α-cristobalite SiO2(101) at a single-silanol coverage of 4.9 groups/nm², etch step (*NH)SiF2(CH3) + HF(g) + NH3(g) → *NH2 + NH3(g) + SiF3(CH3)(g) (HF breaking the last Si-N back bond, with NH3 as the proton's relay), 1.63 nm² surface cell by r2SCAN+rVV10 => final-state length of the newly formed N–H bond 1.01 Å